First-principles data

olivine-type CaYGaO4 / r2SCAN+rVV10 / volume: 13.9 Å³ per atom